- Al3Sc [Pm-3m], randomly placed P atoms on Al sites, 5.8 per 100 lattice sites, or 8% of the Al sites, atoms at rest, averaged over directions: LDA + Kubo-Greenwood on PBEsol geometries electrical resistivity in the T → 0 limit 40.3 μΩ-cm, ρ_res/c (c = defect concentration) 7.0 μΩ cm per % of sites
- hydroxylated α-cristobalite SiO2(101) (single silanols, 4.9 OH/nm²), band of the Hf-O stretch of O bonded to C and Hf (mixed with the rock of CH3 bonded to C; skeletal bend at CH bonded to two C and O; 2 modes per cell) at the reacting site after the step O-H* + Hf(OiPr)4 → O-Hf(OiPr)3* + iPrOH, 1.6 nm² cell: r2SCAN+rVV10 (remark: such values missed their lab check in r2SCAN+rVV10; the product may have lower forms) position of the band's lowest-lying mode in the harmonic approximation 558 cm^-1, ω_harm (highest mode of the band) 588 cm^-1
- CH4 adsorbed on fluorinated bixbyite In2O3(111), with 10.1 F per nm², coverage 0.56 per nm², intact: RPBE-D3//r2SCAN+rVV10 (remark: not checked against measurements; one of several forms of this termination) Ead (negative values indicate attraction to the surface) -0.16 eV
- Zr substitution for Hf at the (101) twin boundary in m-HfO2, charge 0, one solute atom per 0.82 nm²: hybrid DFT (HSE06) (remark: not checked against measurements) Rice-Wang ΔW_sep per solute, most favorable free-surface site on either side of the fracture (< 0 embrittling) -0.07 eV
- rutile TiO2, substitutional mercury on the titanium site (HgTi), net spin 1 μB at charge -1 and 0 μB at charge -2: hybrid DFT (HSE06) (remark: one charge is never the lowest (negative U); depends on the cell's size; the host also self-traps holes; such energies were too low in their lab check) vertical photoionization energy for hole emission from charge state -1 1.68 eV
- the transition state for diffusion of O into the Si/Ti-terminated Ti5Si3(0001) surface, the most weakly bound atom of an adsorbed layer of 4.2 O atoms/nm² (2 per cell), with the others left on the surface, between its most stable site up to 2.15 Å deep and that 2.15 to 4.3 Å deep: rev-vdW-DF2 vertical position of O above the clean surface's outermost atoms -2.49 angstrom, distance between O and the closest Ti atom 1.90 angstrom, shortest distance from this oxygen atom to another oxygen atom of the layer 3.24 angstrom, q_Bader(O) -1.26 e
- bare wurtzite ZnO(10-10) surface, Zr atom (in C6H18N3Zr; bonded to 3 N, and to 2 O of the surface) of the adsorbed product of the step Zr(NMe2)4 → Zr(NMe2)3* + NMe2*, coverage 0.75 per nm²: HSE06 ΔSCF on r2SCAN+rVV10 geometries (remark: not checked against measurements; the product may have lower forms; less sure for a transition metal in a compound) ΔEB(Zr 3d5/2) vs. Zr bonded to 4 N in the free Zr(NMe2)4 molecule 1.41 eV
- fluorinated bixbyite Y2O3(111), with 3.1 F per nm², ligand transfer F* + TiCl4 → Cl* + TiFCl3, which hands Cl to a top Y atom (originally bonded to 3 O and 3 F), 1.94 nm² cell: r2SCAN+rVV10 (remark: the ligand ends on another atom) Cl-Y distance in the product between the atoms that were meant to bond 5.90 angstrom
- periclase (MgO), substitutional scandium on the magnesium site paired with substitutional nitrogen on the oxygen site (ScMg–NO), in its lowest form at each charge: hybrid DFT (HSE06) (remark: the supercell may bias an open shell's anisotropy; not checked against measurements) ΔE_form at ε_vol = -1.5% (hydrostatic), q = +1, EF at VBM 118 meV, ΔE_form at ε_vol = +1.5% (hydrostatic), q = +1, EF at VBM -112 meV, E_f(ε) − E_f(0) for charge state q = +1 with EF at the VBM, biaxial strain ε = -2% in the (001) plane, most favorable orientation 268 meV, E_f(ε) − E_f(0) for charge state q = +1 with EF at the VBM, biaxial strain ε = +2% in the (001) plane, most favorable orientation -172 meV, formation enthalpy change of the defect in charge state +1 with uniaxial loading along [110] to -1% strain, preferred orientation, Fermi energy at the valence-band edge 45 meV, formation enthalpy change of the defect in charge state +1 with uniaxial loading along [110] to +1% strain, preferred orientation, Fermi energy at the valence-band edge -32 meV
- diffusion of the interstitial N along the coincidence interface of tetragonal WSi2(110) with Ta-terminated WC-type TaN(0001), matched at 4:9 surface cells, rotated by 0.2°, TaN strained by 3.1% and 2.3%: RPBE (remark: the same calculation in r2SCAN missed its lab check; an idealized interface) [-111] migration barrier 2.26 eV, Ea for in-plane migration perpendicular to [-111] 2.40 eV, lowest-direction migration energy relative to bulk 1.44 eV, migration barrier in the easiest direction minus the bulk's, plus the segregation energy -2.51 eV
- the reaction Al(C2H5)2(acac)* → Al(C2H5)2* + acac* on Al-terminated Ni2Al3(10-11), acac: acetylacetonate: harmonic transition-state theory on rev-vdW-DF2 (remark: this method missed its lab check on barriers; no saddle was found on the path) log10 of the forward rate coefficient in s⁻¹ at 200 °C 3.0, log10 of the forward rate coefficient in s⁻¹ at 300 °C 5.0, log10 of the forward rate coefficient in s⁻¹ at 400 °C 6.5, common logarithm of the rate constant of the back reaction in s⁻¹ per site, at 300 °C and unit coverages 8.2, log10 of the fraction of gas-phase collisions with the surface that lead to reaction at 300 °C 0.0
- SiCl4* → SiCl3* + Cl* on Si-terminated C54-TiSi2(111) with 13.2 F/nm² preadsorbed, 1.36 nm² cell: harmonic transition-state theory on r2SCAN+rVV10//rev-vdW-DF2 (remark: the same calculation in rev-vdW-DF2 missed its lab check on clean surfaces' barriers; the surface itself rearranges; the layer rearranges into a lower form than its reference; the layer has a lower arrangement that the search missed; the barrier may be too high, as the path starts above the reactants' lowest state; counts from the reactant's rearranged layer; the top may be too high, as its layer is in a higher form than the reactant's; the search may have missed a lower arrangement of the layer; may include a further rebuilding of the surface; the layer is metastable; may be too fast, as any rise to the separated fragments isn't counted) log10 of the forward rate coefficient in s⁻¹ at 200 °C -18.4, log10 of the forward rate coefficient in s⁻¹ at 300 °C -13.1, log10 of the forward rate coefficient in s⁻¹ at 400 °C -9.4
- Nb [Im-3m], Cr migration by the vacancy mechanism, path: the lowest for long-range travel, on Nb's site, paired with a vacancy of Nb: RPBE (remark: an unconfirmed saddle) migration energy 1.04 eV
- In-Ga-Zn oxide (amorphous, 3:2:1 metal atomic ratio), O atom (bonded to 1 In and 2 Ga; 3.08 Å from the defect) at an O vacancy holding two H (charge +2; as one H on metal and a hydroxyl; the missing O was bonded to 1 In, 1 Ga and 1 Zn; nearest metals Zn at 1.9 Å, Ga at 1.9 Å, In at 2.3 Å, Ga at 3.3 Å and In at 3.7 Å): LAK on r2SCAN geometries (remark: such values missed their lab check; a learned potential made the glass) ¹⁷O quadrupole coupling C_Q (eQV_zz/h) 4.84 MHz
- wurtzite GaN [P6_3mc], substitutional phosphorus on the nitrogen site paired with substitutional boron on the gallium site (PN–BGa), charge +1, spin 1/2, about Cs symmetry, nucleus: Ga with 4 N at 1.93 to 2.00 Å, 4.37 Å from the atom with the most spin, mean of 2 alike: hybrid DFT (HSE06) (remark: this charge is never the stable one; the isotropic part lacks core polarization) ⁶⁹Ga A-tensor eigenvalue of least magnitude -16.4 MHz, ⁶⁹Ga A-tensor eigenvalue of intermediate magnitude -24.1 MHz, gallium-69 hyperfine parameter along the principal axis of strongest coupling -24.2 MHz
- bare Ir(111), C atom (bonded to 2 H, N and C; C-N 1.46 Å, C-C 1.52 Å) of intact adsorbed Zr(NEtMe)4, coverage 0.63 per nm²: r2SCAN on r2SCAN+rVV10 geometries ground-state partial charge on C from Bader analysis 0.35 e, Q_Bader of C (final state, incl. core-hole charge) -0.77 e, Bader electrons gained by the adsorbate upon core-hole creation (overestimates the charge transfer) 0.47